Simulation summary

* SrAg6Zn6 (space group C2/m): DFT-HSE06 N(E) within ~0.4 eV of E_F 0.279 states/eV per atom
* Ca2RuGa3 (space group P63/mmc): DFT-PBEsol N(E) within ~0.4 eV of E_F 0.553 states/eV per atom, shear modulus (VRH average) 48.27 GPa, polycrystalline Young's modulus (Hill) 119.6 GPa, elastic stiffness constant C11 120.5 GPa, elastic stiffness constant C12 39.68 GPa, elastic stiffness constant C13 51.18 GPa
* RhNi3Se8 (space group P-3m1): rVV10 N(E) within ~0.4 eV of E_F 0.468 states/eV per atom, shear modulus (VRH average) 24.81 GPa, polycrystalline Young's modulus (Hill) 65.32 GPa, elastic stiffness constant C11 139.8 GPa, elastic stiffness constant C12 53.49 GPa, elastic stiffness constant C13 32.57 GPa
* Hf3SSe3Te2 (space group P3m1), neutral Vac_Te (site 1 of 2), 36-site supercell: rev-vdW-DF2 N(E) within ~0.4 eV of E_F 0.296 states/eV per atom
* Mg2ZrSc5Ru4 (space group I4/mmm): DFT-r2SCAN N(E) within ~0.4 eV of E_F 0.466 states/eV per atom, enthalpy of mixing ΔH_mix from the P4/mmm end members MgSc3Ru2 and MgZr3Ru2 -36.54 meV/atom
* ScAgZn2 (space group F-43m), Pd_Ag, 1/8 substitution: r2SCAN+SOC N(E) within ~0.4 eV of E_F 0.415 states/eV per atom
* Nb2MoCN2 (space group P3m1), neutral Vac_C, 24-site supercell: TM N(E) within ~0.4 eV of E_F 0.384 states/eV per atom
* NbMoNi2Al4 (space group P-4m2), neutral Mo vacancy, 32-atom cell: HSE12s N(E) within ~0.4 eV of E_F 0.578 states/eV per atom
* Si2C (space group Cm): DFT (LDA) N(E) within ~0.4 eV of E_F 0.114 states/eV per atom
* TaSn3S2Se6 (space group P3m1), neutral Se vacancy (site 1 of 6), 48-atom cell: DFT-r2SCAN (remark: doubtful: the average over energy may be far from the value at the Fermi level itself, and can even change the other way) N(E) within ~0.4 eV of E_F 0.144 states/eV per atom
* Hf2MoSi2 (space group P4/mbm): WC N(E) within ~0.4 eV of E_F 0.366 states/eV per atom
* TaW3Se8 (space group P-6m2), Mo_W (site 2 of 2), 1/9 substitution: rev-vdW-DF2 N(E) within ~0.4 eV of E_F 0.234 states/eV per atom
* NbGe2 (space group P6422), Ti_Nb, 1/9 substitution: DFT-HSE06 N(E) within ~0.4 eV of E_F 0.280 states/eV per atom
* SrMg4La (space group F-43m): v2-sregTM N(E) within ~0.4 eV of E_F 0.845 states/eV per atom
* Nb3Co3GeSi2 (space group P-6), Ga_Si (next to 3 Co and 6 Nb), 25% Ga doping: LAK N(E) within ~0.4 eV of E_F 0.611 states/eV per atom, spin polarisation near the Fermi level -4.49 %, total spin magnetic moment of the cell 9.613 Bohr magnetons, maximum spin magnetic moment on a single atom 1.411 Bohr magnetons
* CrPd14Ga (space group P4/mmm), neutral B_i, 32-site supercell: DFT-r2SCAN N(E) within ~0.4 eV of E_F 1.035 states/eV per atom, spin polarisation near the Fermi level 19.10 %, maximum spin magnetic moment on a single atom 3.374 Bohr magnetons
* Hf3Rh2In3 (space group P-62m): DFT-r2SCAN N(E) within ~0.4 eV of E_F 0.438 states/eV per atom
* Ti2FeIr (space group P4/mmm), neutral Vac_Ti, 32-site supercell: DFT-PBEsol N(E) within ~0.4 eV of E_F 0.686 states/eV per atom, spin polarisation near the Fermi level 29.74 %, total spin magnetic moment of the cell 3.02 Bohr magnetons, maximum spin magnetic moment on a single atom 0.720 Bohr magnetons
* Cu3Sn2Bi (space group P63/mmc), Sb_Sn, 1/12 substitution: DFT-PBEsol N(E) within ~0.4 eV of E_F 0.396 states/eV per atom
* PtPd4Cu4 (space group I4/mmm), neutral Pt_Cu, 27-site supercell: r2SCAN+SOC N(E) within ~0.4 eV of E_F 0.875 states/eV per atom
* Mg2IrCu3 (space group R-3m): mBEEF N(E) within ~0.4 eV of E_F 0.417 states/eV per atom
* Ti15WSn4C8P4 (space group P3m1): DFT-r2SCAN N(E) within ~0.4 eV of E_F 0.361 states/eV per atom
* ordered ScSe0.2S0.8 (space group R-3m), Br_Se, 1/4 substitution: DFT-PBEsol N(E) within ~0.4 eV of E_F 0.537 states/eV per atom
* MoRu3Si2 (space group P4/mmm), Mn_Ru (13-fold site), 1/12 substitution: GAM N(E) within ~0.4 eV of E_F 0.523 states/eV per atom
* Mg6VFeO8 (space group P4/mmm), neutral Mg vacancy (site 3 of 3), 32-atom cell: DFT-PBEsol N(E) within ~0.4 eV of E_F 0.354 states/eV per atom, spin polarisation near the Fermi level 5.62 %, total spin magnetic moment of the cell 12.13 Bohr magnetons, maximum spin magnetic moment on a single atom 3.400 Bohr magnetons
* Ca2Ni3CuGa4 (space group P-4m2), neutral Vac_Ni (5-fold site), 30-site supercell: HISS N(E) within ~0.4 eV of E_F 0.391 states/eV per atom
* Sr4Pd3Au5Sn2Ge6 (space group Fmm2): DFT-PBEsol N(E) within ~0.4 eV of E_F 0.458 states/eV per atom, enthalpy of mixing ΔH_mix from the P-4m2 end members Sr2Pd4SnGe3 and Sr2Au4SnGe3 2.639 meV/atom
* Ta3MoN4 (space group P2/m): DFT-PBEsol N(E) within ~0.4 eV of E_F 0.342 states/eV per atom
* ordered Ta0.5Nb0.5Zn (space group P4mm): WC N(E) within ~0.4 eV of E_F 0.828 states/eV per atom
* ScNi4Ga (space group F-43m), Co_Ni, 1/16 substitution: OFR2 N(E) within ~0.4 eV of E_F 0.799 states/eV per atom
* Ti8CN4 (space group R-3m), Nb_Ti (3-fold site), 1/16 substitution: DFT-r2SCAN N(E) within ~0.4 eV of E_F 0.511 states/eV per atom
* LaRu2In2B (space group P4/mmm), Ga_B, 1/4 substitution: DFT-r2SCAN N(E) within ~0.4 eV of E_F 0.391 states/eV per atom